Task: estimate the vdW-DF3-opt1 result for chlorine-site carbon (C(Cl)) in ClLa5Sn3 (P63/mcm) (1 in every 4 substituted).
Answer: D(E) averaged from about 0.4 eV below to about 0.4 eV above EF 0.758 states/eV per atom

Task: estimate the r2SCAN result for the (101) face of Ga2PdSc3 (P4/mmm) (film thickness 9.4 Å).
Answer: D(E) averaged from about 0.2 eV below to about 0.2 eV above EF 0.679 states/eV per atom

Q: What does optB88-vdW give for the (100) surface of Ta4NbGe3 (I4/mcm) (10.1 Å film)?
A: The calculated band gap is 0.0 eV.

Task: estimate the PBEsol result for CoPtNi3Al3 (Amm2).
Answer: D(E) averaged from about 0.4 eV below to about 0.4 eV above EF 0.693 states/eV per atom

Q: What does LDA give for the (101) face of In2MgPo4 (I-42m) (film thickness 17.1 Å) (remark: doubtful: it includes the strain energy of another functional's geometry)?
A: The surface energy is 0.4 J/m2.

Task: estimate the HSE06 result for RaO (P63/mmc).
Answer: calculated band gap 3.3 eV

Task: estimate the PBEsol result for Co4MoNb (R-3m).
Answer: cell length a 4.660 Å and c-axis length 22.92 Å

Q: What does r2SCAN+SOC give for CuIr2Nb (I4/mmm)?
A: The D(E) averaged from about 0.2 eV below to about 0.2 eV above EF is 0.550 states/eV per atom and the mean Fermi speed is 4.776 10⁵ m/s.

Q: What does r2SCAN give for NiAs-type ScTe (P63/mmc)?
A: The D(E) averaged from about 0.4 eV below to about 0.4 eV above EF is 0.752 states/eV per atom.

Q: What does HSE06 give for A15 GeNb3?
A: The D(E) averaged from about 0.4 eV below to about 0.4 eV above EF is 0.901 states/eV per atom.

Q: What does HSE06 give for Ga3PdSr3 (P-1)?
A: The D(E) averaged from about 0.4 eV below to about 0.4 eV above EF is 0.566 states/eV per atom.

Task: estimate the PET-OMAD-S (machine-learned potential) result for Ga8Ir5La4Mg2Rh (I-42m).
Answer: highest zone-center phonon frequency of the computed cell 284.0 cm-1 and MgLa2Ir3Ga4–MgLa2Rh3Ga4 mixing energy (P-4m2 endmembers as reference) -2.055 meV/atom